Simulation summary

| crystal | system | method | remark | result |
|---|---|---|---|---|
| a vacancy of O at the 180° domain wall on (010) in polar orthorhombic (Pca21) Hf0.5Zr0.5O2 | with the tetragonal pattern kept and the polar layers in register, cations ordered in planes that alternate along c, charge +1, defect at (0.25, 0.75, 0.25) of the non-polar parent's cell, 3-fold O site, one defect per 53 Å² of wall | LDA on r2SCAN+rVV10 geometries | not checked against measurements; the wall slides freely from some places; the wall is held partway through a step, so it depends on the defects' spacing; uncorrected for its images' field, which can attract the wall | binding energy between defect and domain wall, Eb > 0 for attraction 0.196 eV |
| Y in place of Hf at the 180° domain wall on (100) in polar orthorhombic (Pca21) Hf0.5Zr0.5O2 | with the tetragonal pattern reversed and the polar layers in register, cations ordered in planes that alternate along c, charge -1, defect at (0, 0, 0) of the non-polar parent's cell, one defect per 51 Å² of wall | r2SCAN+rVV10 | not checked against measurements; uncorrected for its images' field, which can attract the wall | binding energy between defect and domain wall, Eb > 0 for attraction 0.113 eV; magnitude of the energy change of the defect from one domain to the other 0.004 eV |